DFT results

* the gas-phase dissociative ionization e⁻ + Mo(N2) → Mo⁺ + N2 + 2 e⁻: r2SCAN-D4//ωB97X-D3(BJ) (remark: not checked against measurements) 0 K thermochemical limit for the reaction 7.49 eV